Simulation summary

When the (001) surface of MgB2C2 (Cmce) (ending in half a plane of Mg over BC3, B6C2 and BC3) is calculated with r2SCAN meta-GGA, the surface energy is 1.65 J/m2.
When a chemically disordered alloy of Sb2S2.688Se0.312 (Pnma, #62) is calculated with r2SCAN+rVV10, the volume is 25.0 Å³/atom.
When the cubic Y-Ru-Zn compound YRu2Zn20 (100) surface (Fd-3m, #227) (terminated by 2 Zn over YZn4) is calculated with r2SCAN meta-GGA, the work function is 3.66 eV.
When a substitutional F impurity at the Se site in tetragonal ordered Mg0.25Zn0.75Se (I-42m, #121) is calculated with r2SCAN with HSE06 band edges, the transition level above valence band (+1/-1) is 2.16 eV and the transition level below conduction band (+1/-1) is 0.52 eV.
When O on N's site next to O on N's site in beta-Si3N4 (P63/m) is calculated with r2SCAN meta-GGA (remark: the host may rearrange around O_N–O_N(-2)), the metastable transition level above valence band (-1/-2) is 3.38 eV.
When the N–vacancy pair moving on the S sublattice in molybdenum(IV) sulfide (bulk 2H, q = -1, unpaired electrons: 2) is calculated with r2SCAN meta-GGA (remark: this method missed its lab check), the migration barrier (within the (0 0 1) plane) is 2.65 eV.
We ran r2SCAN+rVV10 with HSE06 band edges on a substitutional N impurity at the O site in monoclinic zirconium(IV) molybdate (C2/m, #12) (lattice site 4i, frac. coords [0.39, 0, 0.63]) (remark: further charges may be stable) and found that its transition level above valence band (+3/-1) is 2.17 eV and its transition level below conduction band (+3/-1) is 2.12 eV.
We ran r2SCAN+U on the monoclinic barium titanium oxide Ba3Ti4O9 (100) surface (C2, #5) (terminated by O over BaO and, on the other side, terminated by Ba over Ti) and found that its mean surface energy is 0.92 J/m², its filled surface states above valence top is 0.32 eV and its mean tensile surface stress averaged over directions is 0.9 N/m.